We ran rev-vdW-DF2 on CH$_3$O on CH$_2$CHCHCH$_2$-precovered Ru(0001) (2.0 CH$_2$CHCHCH$_2$/nm²) (1.02 nm² cell) and found that its shortest bond from adsorbate O to surface Ru is 2.19 Å, its C-H bond length within the adsorbate is 1.10 Å and its C-O bond length within the adsorbate is 1.42 Å.